Computed values

With r2SCAN, we obtain for orthorhombic Hf₃Zr₂Sn in Cmmm a worst-axis resistivity scaling figure of merit ρ_0 × λ of 32.3 ×10⁻¹⁶ Ω m².
With r2SCAN, we obtain for trigonal CuZnSe₂ in P3m1 a worst-axis resistivity scaling figure of merit ρ_0 × λ of 32.1 ×10⁻¹⁶ Ω m².
Calculations on triclinic Pd₄Cu₅Si in P1̄ with r2SCAN yield a worst-axis resistivity scaling figure of merit ρ_0 × λ of 19.5 ×10⁻¹⁶ Ω m².
Calculations on monoclinic K₂AgPbBr₆ in P2₁/c with r2SCAN+rVV10 yield a worst-axis resistivity scaling figure of merit ρ_0 × λ of 78.1 ×10⁻¹⁶ Ω m².
Calculations on monoclinic WCoNi₄ in C2/m with r2SCAN yield a worst-axis resistivity scaling figure of merit ρ_0 × λ of 20.0 ×10⁻¹⁶ Ω m² and a spin polarisation of the current of 2 %.
With r2SCAN, we obtain for trigonal LaYAu₂Si₂ in P3̄m1 a worst-axis resistivity scaling figure of merit ρ_0 × λ of 59.4 ×10⁻¹⁶ Ω m².
With r2SCAN, we obtain for tetragonal EuIrAl₄Si₂ in P4/mmm a worst-axis resistivity scaling figure of merit ρ_0 × λ of 35.9 ×10⁻¹⁶ Ω m².
With r2SCAN, we obtain for tetragonal LaRu₂Sn₂B in P4/mmm a worst-axis resistivity scaling figure of merit ρ_0 × λ of 24.4 ×10⁻¹⁶ Ω m².
With r2SCAN+U, we obtain for monoclinic CuMnAm₂O₆ in P2₁/c a worst-axis resistivity scaling figure of merit ρ_0 × λ of 370 ×10⁻¹⁶ Ω m² and a spin polarisation of the current of 100 %.
Calculations on orthorhombic W₂MnB₂ in Immm with r2SCAN yield a worst-axis resistivity scaling figure of merit ρ_0 × λ of 10.4 ×10⁻¹⁶ Ω m² and a spin polarisation of the current of -24 %.
Calculations on monoclinic Hf₂Ti₄Ga₃N₃ in C2/c with r2SCAN yield a worst-axis resistivity scaling figure of merit ρ_0 × λ of 28.8 ×10⁻¹⁶ Ω m².
With r2SCAN, we obtain for rhombohedral La₂IrZn₁₆ in R3m a worst-axis resistivity scaling figure of merit ρ_0 × λ of 22.5 ×10⁻¹⁶ Ω m².
With r2SCAN, we obtain for V6Zn in R-3 a worst-axis resistivity scaling figure of merit ρ_0 × λ of 20.2 ×10⁻¹⁶ Ω m².
With r2SCAN, we obtain for orthorhombic Ca₂CuAg₃ in Fmmm a worst-axis resistivity scaling figure of merit ρ_0 × λ of 20.0 ×10⁻¹⁶ Ω m².
Calculations on monoclinic Ca₂PtZn in P2₁/m with r2SCAN yield a worst-axis resistivity scaling figure of merit ρ_0 × λ of 25.3 ×10⁻¹⁶ Ω m².
With r2SCAN, we obtain for orthorhombic Y₂Ga₂Al in Immm a worst-axis resistivity scaling figure of merit ρ_0 × λ of 28.6 ×10⁻¹⁶ Ω m² and a spin polarisation of the current of -12 %.